Calculated properties

Compound & Space group & Case & Method & Remark & Result & lab value \\
\hline
W2Mo5 & C2/m & -0.5% uniaxial strain along [001] & optB88-vdW & - & density of states N(E) averaged over approximately EF ± 0.2 eV 0.579 states/eV per atom & - \\
In3PSb2 & No. 119 & - & SevenNet-0 (machine-learned potential) & - & wavenumber of the lowest-lying optical phonon at the Brillouin zone centre (negative if imaginary) 40.91 1/cm & - \\
hexagonal GeSb4Te7 & P-3m1 & +2.4% biaxial strain in the (0001) plane, other dimensions held & rVV10 & - & wavenumber of the lowest-lying optical phonon at the Brillouin zone centre (negative if imaginary) -48.77 1/cm & - \\
PbCdSSe & No. 123 & - & DFT (r2SCAN) & - & E_f -0.6 eV/atom & - \\
YMnGe & No. 62 & - & DFT-PBE & - & net magnetic moment μ 0.0 μB/atom & - \\
rock-salt HfN & - & -3% [001] uniaxial strain & LAK & - & wavenumber of the lowest-lying optical phonon at the Brillouin zone centre (negative if imaginary) 473.9 1/cm & - \\
CuZnSe2 & R3m & -1% biaxial strain in the (0001) plane & DFT (r2SCAN) & - & lattice constant a 3.876 Å; length of lattice vector c 19.54 Å; ρ 5.622 g/cm3; mean nearest-neighbour distance 2.387 Å; distance from copper to the closest atom in its first coordination shell 2.367 Å; maximum first-shell bond length around copper 2.402 Å & - \\
galena (PbS) & - & - & DFT-PBE & - & bulk modulus B0 53 GPa & bulk modulus = 62.8 GPa (rocksalt (B1)) \\
Nb3AsP2 & No. 5 & biaxially strained by +1.6% in the (001) plane & PET-OMAD-S (machine-learned potential) & - & energy relative to the unstrained structure 9.199 meV/atom; half-trace of the in-plane stress tensor (compression negative) 5.517 GPa & - \\
CaSb2 & No. 11 & - & DFT-PBEsol & - & atomic volume 27 A^3/atom & - \\
rock-salt NaBr & No. 225 & - & MS2 & - & directionally averaged hole effective mass (harmonic mean) 1.076 m₀ & - \\
Sb2SSeTe & R3m & - & PBE+D3(BJ) & - & atomic volume 27 A^3/atom & - \\
PdRuGe & No. 194 & - & MACE-MPA-0 (machine-learned potential) & without LO-TO splitting & highest optical phonon frequency at Γ 248 1/cm & - \\
Ti2WAl5 & Pmm2 & - & rev-vdW-DF2 & - & calculated E_gap 0.0 eV & - \\
spinel CdIn2O4 & - & - & DFT-PBE & without LO-TO splitting & highest optical phonon frequency at Γ 563 1/cm & - \\
Pd2Ni2GeSi & No. 187 & - & DFT (LDA) & - & density of states N(E) averaged over approximately EF ± 0.2 eV 0.563 states/eV per atom & - \\